First-principles data

compound & space group & functional & modulus of rigidity [GPa] & elastic modulus [GPa] \\
\hline
orthorhombic Cu1 O4 Se1 & Pnma & r²SCAN+U+rVV10 & 27 & 73 \\
tetragonal Cu2 Li1 O4 V1 & I-42m & r²SCAN+U+rVV10 & 26.7 & 73.7 \\
monoclinic As1 Cu1 Fe1 O5 & C2/c & DFT (r2SCAN) & 57 & 148 \\
rhombohedral N2 Na1 Ta1 & R-3m & DFT (r2SCAN) & 107 & 258 \\
trigonal Fe3 Sb1 Ti2 & P-3m1 & DFT (r2SCAN) & 58 & 145 \\
trigonal Ca1 Na1 Nb3 O18 Te3 & P-3m1 & DFT (r2SCAN) & 88.8 & 207 \\
YFe2B2 & I4/mmm & DFT-PBEsol & 91 & 223 \\
hexagonal Ir2 Sc1 & P6$_{3}$/mmc & DFT (r2SCAN) & 84 & 226 \\